Computed values

DFT (PBE) gives the (0001) surface of KMo3S3 (P63/m) (4.4 Å film) a calculated E_gap of 0.15 eV.
DFT (LDA) predicts that FeCoNi (Imm2) has a cell parameter a of 2.400 Å, a lattice parameter b of 3.487 Å and a c of 7.334 Å.
LAK predicts that MoAsP (Cm, no. 8) has a density of electronic states g(E) within roughly 0.4 eV on either side of the Fermi level of 0.269 states/eV per atom.
DFT (PBE) gives the (001) surface of Fe4Co (I4/mmm) (7.1 Å film) a density of electronic states g(E) within roughly 0.2 eV on either side of the Fermi level of 1.203 states/eV per atom, a spin polarisation in the vicinity of the Fermi level of -74.62 % and a maximum site-projected spin moment of 2.907 μB.